{"compound": "Hf6NiSb2", "space_group": "P-62m, no. 189", "method": "DFT-r2SCAN", "electronic density of states N(E_F) with SO coupling [per eV per atom]": 0.54}
{"compound": "Mg2Rh4Pt2B", "space_group": "I4/mmm", "method": "DFT-r2SCAN", "electronic density of states N(E_F) with SO coupling [per eV per atom]": 0.71, "cohesion energy calculated with SO coupling [eV atom⁻¹]": 5.04}
{"compound": "NbAgAu4", "space_group": "P4/mmm, no. 123", "method": "DFT-r2SCAN", "electronic density of states N(E_F) with SO coupling [per eV per atom]": 0.46}
{"compound": "HfZrW4", "space_group": "F-43m, no. 216", "method": "DFT-r2SCAN", "electronic density of states N(E_F) with SO coupling [per eV per atom]": 0.40, "cohesion energy calculated with SO coupling [eV atom⁻¹]": 7.14}